a-SiO2 with 4.1 surface OH sites per nm², band of the antisymmetric C-H stretch of CH3 bonded to C (2 modes per cell) at the reacting site before the step O-H* + O-Ru(EtCp)* → (O)2Ru* + EtCpH (earlier: Ru(EtCp)(dmpd) binds at O-H and loses dmpd as Hdmpd; dmpd = 2,4-dimethylpentadienyl), 1.5 nm² supercell
functional: DFT (PBEsol)
remark: such values missed their lab check in r2SCAN+rVV10; one small patch, and a learned potential made the glass
mean harmonic wavenumber weighted by IR intensity: 3031 cm^-1